Formula, Symmetry, Case, Theory, Remark, Result
dissociation of adsorbed SiF(CH₃)₃ into adsorbed Si(CH₃)₃ and F on Ru(0001), -, -, harmonic transition-state theory on rev-vdW-DF2, "this method missed its lab check on barriers; a lower path, on which other bonds change too, may exist; only an estimate, as no saddle converged", log₁₀ of the forward rate constant k_f (s⁻¹) at 200 °C 0.5; log₁₀ of the forward rate constant k_f (s⁻¹) at 300 °C 2.6; log₁₀ of the forward rate constant k_f (s⁻¹) at 400 °C 4.0; log10 of the backward rate constant in site⁻¹ s⁻¹ at 300 °C and unit coverages 5.6; log10 of the reactive uptake coefficient per gas-surface collision at T = 300 °C -9.4
amorphous InGaZnO₄, -, "O atom (bonded to 2 Ga and 2 Zn at 1.89 to 2.29 Å), quenched sample no. 5, free of defects", r2SCAN, such values missed their lab check; a learned potential made the glass, ¹⁷O quadrupolar coupling constant C_Q -1.63 MHz; EFG asymmetry parameter η 0.83
"amorphous SiO₂ with a methylated surface, used as a model of SiOCH, having 2.8 Si-CH₃ and 1.4 OH per square nanometer", -, "(benzene)(1,3-cyclohexadiene)ruthenium adsorbed, 1.45 nm² supercell", transition-state theory on ωB97M-V//r2SCAN+rVV10, not checked against measurements; one patch of a glass that a learned potential made; the slab may have a lower form, molecular desorption activation energy from the local Arrhenius slope at 250 °C 0.79 eV; decadic logarithm of the molecular desorption rate constant in s⁻¹ at 150 °C 8.7; decadic logarithm of the molecular desorption rate constant in s⁻¹ at 250 °C 10.5; decadic logarithm of the molecular desorption rate constant in s⁻¹ at 350 °C 11.7; decadic logarithm of the molecular desorption rate constant in s⁻¹ at 450 °C 12.5
*C₂H₆ → *C₂H₅ + *H on the Co/Si-terminated CoSi(100) facet, -, -, RPBE//rev-vdW-DF2, -, energy of the activated complex relative to the reactant in the gas phase 0.99 eV
the aqueous oxidation of the Ge-Ge bond of Ge(OH)3-GeH3 (a cluster model of germanium) by H2O2, -, "3 further explicit waters, etchant at 1 mol/L, multistep oxidation", B3LYP-D4/C-PCM, this method missed its lab check; ωB97M-V's barriers for Ge and SiGe are far above those from measured etch rates, Gibbs free energy increase at 25 °C between the two points that define the ωB97M-V barrier 106.0 kJ/mol
polar orthorhombic (Pca21) ZrO2 with Ca on 3.12% of the cation sites and compensating vacancies on 1.56% of the O sites, -, "(111) film at -2% biaxial strain, one quasi-random Zr31CaO63 cell, single domain, axis 1 the long one and 3 along the polarization as counted from fluorite", PBEsol, not checked against measurements, "piezoelectric charge constant d33,f of a clamped film, perpendicular to the film plane -4.31 pm/V"
wurtzite GaN with 8.33% Y on the cation sublattice, -, "(0001) film, -2% biaxial strain, one Ga₄₄Y₄N₄₈ SQS", HSE06 on r2SCAN+rVV10 geometries, this method missed its lab check, theoretical energy band gap (counting any defect levels) 3.33 eV
gaseous Se(OMe)2⁻, -, "doublet, anion of: dimethoxoselenium", ωB97X-D3(BJ), -, zero-point vibrational energy (ZPVE) 2.197 eV
amorphous In-Zn oxide (In:Zn = 1:5), -, "In atom (bonded to 5 O; 3.20 Å from the defect) at interstitial H (charge -1; as H on metal; nearest metals Zn at 1.6 Å, Zn at 1.7 Å, Zn at 2.7 Å, Zn at 2.8 Å and In at 2.8 Å)", r2SCAN, "not checked against measurements; a learned potential made the glass; usually not the lowest form at this charge; without the cell's charged background, about 0.2 eV higher per unit of positive charge; with the core hole its sign may differ", initial-state In 1s core-level binding energy shift relative to the In average in the defect-free film 0.14 eV; change in the atom's initial-state In 1s binding energy on introducing the defect -0.32 eV
diamond cubic Si, Fd-3m, "Au on Si's site next to interstitial F, charge -1, spin 1/2, about Cs symmetry, nucleus: Au with 3 Si at 2.34 to 2.43 Å and 1 F at 2.47 Å, part of the defect, 2.43 Å from the atom with the most spin", HSE06, "transition-metal guests' couplings missed their lab check; sensitive to the k-mesh; the orbital term is left out, and may be large", A(¹⁹⁷Au) principal value (smallest in magnitude) -9.58 MHz; ¹⁹⁷Au principal hyperfine coupling constant of intermediate magnitude -61.9 MHz; principal component of the ¹⁹⁷Au HFC tensor with the largest absolute value -67.8 MHz; core-polarization part of the isotropic ¹⁹⁷Au hyperfine coupling -3.98 MHz
"a free-standing (110) film of 8 cation layers cut from cubic (fluorite, Fm-3m) CeO2", -, with 4 HF taken up on each face per 42 Å² cell, one-shot HSE06 on r2SCAN+rVV10 orbitals and geometries, this method missed its lab check; sensitive to the arrangement of H; the k-mesh can miss a band edge, ionization energy from the bulk VBM averaged over both surfaces 8.18 eV
formation of MoOBr₂ and CO₂ from MoO₂Br₂ and CO by gas-phase O-atom transfer, -, -, ωB97M-V//ωB97X-D3(BJ), this method missed its lab check on transition metals' reaction enthalpies, "enthalpy of reaction at 298 K 23.4 kJ/mol; ΔG_rxn (100 °C, 1 bar) 18.0 kJ/mol; ΔG_rxn (200 °C, 1 bar) 17.0 kJ/mol; ΔG_rxn (300 °C, 1 bar) 16.1 kJ/mol; ΔG_rxn (400 °C, 1 bar) 15.4 kJ/mol"
bilayer of GaSe-type In2SSe (Se-In-In-S from the bottom) on InSe in AbbA CaaC stacking, -, "bottom-up stacking notation, uppercase anions, strained into a commensurate 1×1 cell", LDA, not checked against measurements, E_VBM − E_vac (top side) -6.027 eV; CB edge position vs. top vacuum level -4.918 eV
amorphous HfO2 with 6.7 F per nm², -, "reaction Hf(PMe3)2* + 4 F* → Hf vacancy + HfF4(PMe3)2(g) at a top Hf atom (originally bonded to 5 F and 1 O), 1.19 nm² cell", r2SCAN+rVV10, "not checked against measurements; a state may be metastable; crowded by its periodic images; one patch of a glass that a learned potential made; the surface is metastable, as it has a lower form", energy required for desorption of the etch product 4.15 eV
Ag(H₂O)₅+ + C₂H₈N₂ = Ag(C₂H₈N₂)(H₂O)₂+ + 3 H₂O (in water), -, "ligand, in any protonation state: ethylenediamine", LC-ωPBE-D3(BJ)/SMD//B3LYP-D4 with no outer waters, the same calculation in ωB97M-V/SMD missed its lab check; the method's mean absolute error on like measurements is 8.8 log units; a structure keeps a stray imaginary mode, log₁₀ K_bind (25 °C) 11.2
α-alumina, -, "P_Al defect, charge -4, atom: Al with 3 O at 1.79 to 1.80 Å and 1 P at 2.23 Å, 2.2 Å from the defect", r2SCAN, -, ground-state Bader charge of Al 2.40 e; shift in the QTAIM atomic charge of Al from its value in the defect-free crystal -0.11 e